Computed values

When Ta5Sb (space group Cmmm) is calculated with hybrid DFT (HSE06) (remark: doubtful: it includes the strain energy of another functional's geometry), the formation energy per atom is -0.13 eV atom⁻¹. We ran DFT (PBEsol) on Al₆Pd₂Ni₂Ca (space group No. 38) and found that its formation energy per atom is -0.64 eV atom⁻¹. We ran vdW-DF2 on Sn4NO (space group I41md) and found that its formation energy per atom is -0.01 eV atom⁻¹. When IrHfSi₅ (space group No. 123) is calculated with PET-MAD-S 1.6 (machine-learned potential), the formation energy per atom is 0.00 eV atom⁻¹. We ran r²SCAN+rVV10 on WNbTe₅ (space group No. 11) and found that its formation energy per atom is -0.25 eV atom⁻¹. We ran WC on BiLuO₄ (space group No. 14) (remark: doubtful: it includes the strain energy of another functional's geometry) and found that its formation energy per atom is -2.04 eV atom⁻¹. We ran r²SCAN+SOC on TaTiGe₂Si₂ (space group No. 22) and found that its formation energy per atom is -0.36 eV atom⁻¹. We ran DFT (r2SCAN) on NbAu₃S₃Se (space group No. 160) and found that its formation energy per atom is -0.41 eV atom⁻¹. When Sc₂Se₃ (space group No. 62) is calculated with rev-vdW-DF2, the formation energy per atom is -1.67 eV atom⁻¹. We ran DFT (PBEsol) on Sn₂Cu₂CeLa (space group No. 187) and found that its formation energy per atom is -0.54 eV atom⁻¹. When U₃Si (space group No. 140) is calculated with PBEsol+SOC (remark: doubtful: it includes the strain energy of another functional's geometry), the formation energy per atom is -0.25 eV atom⁻¹. Experiment gives it a formation enthalpy of -22 kcal/mol (298 K). When LiC2Se2 (space group C2/m) is calculated with DFT (r2SCAN), the formation energy per atom is 0.02 eV atom⁻¹.